Computed values

Within HSEsol, a (112̄0)-oriented rhombohedral BaIr surface [R3̄m] (6.5 Å thick layer) is found to have a net magnetization of 0.16 μ_B/atom. triclinic Mg₂CoAs₂O₈ [P1̄] was studied in hybrid DFT (HSE06), where its net magnetization equals 0.23 μ_B/atom. The (001) surface of orthorhombic FeTi₂O₅ (iron dititanate) [Cmcm] (15.0 Å thick layer) was studied in r²SCAN+rVV10, where its net magnetization equals 0.50 μ_B/atom. Within DFT (LDA), a (100)-oriented tetragonal CrIr₂Rh surface [I4/mmm] (5.7 Å thick layer) is found to have a net magnetization of 0.44 μ_B/atom. Within HISS, hexagonal Mg₂MnNi₃ [P6₃/mmc] is found to have a net magnetization of 0.77 μ_B/atom. a (100)-oriented tetragonal Mn₂Ga₅ surface [P4/mbm] (13.0 Å thick layer) was studied in DFT (LDA), where its net magnetization equals 0.64 μ_B/atom. a (100)-oriented tetragonal CrFe₃Ir₄ surface [I4/mmm] (7.5 Å thick layer) was studied in DFT (r2SCAN) (remark: doubtful: the cells may be in different spin or electronic states, so their differences needn't come from the stated change), where its net magnetization equals 1.33 μ_B/atom. Within DFT-PBEsol, a (100)-oriented tetragonal MgCeSn₂ surface [I4̄2m] (8.2 Å thick layer) is found to have a net magnetization of 0.23 μ_B/atom.